Simulation summary

When substitutional Al on the Zr site with a paired O vacancy at the 180° domain boundary on the (010) plane in polar Pca2₁ ZrO2 (sign change of the tetragonal order parameter at a locally Pbca wall, polar sheets in register, charge +1 defect at (x, y, z) = (0, 0, 0) and (0.25, -0.25, 0.25) of the nonpolar parent cell, 3-fold O site, one such defect every 54 Å² of wall) is calculated with r2SCAN+rVV10, the shortest bond length of Al at its most favourable position at the domain wall is 1.83 Å, the Bader charge on Al at the lowest-energy domain-wall site is 2.59 e, the distance from Al to its nearest bonded neighbour in the preferred domain is 1.83 Å and the Bader charge on Al in the energetically favored domain is 2.59 e.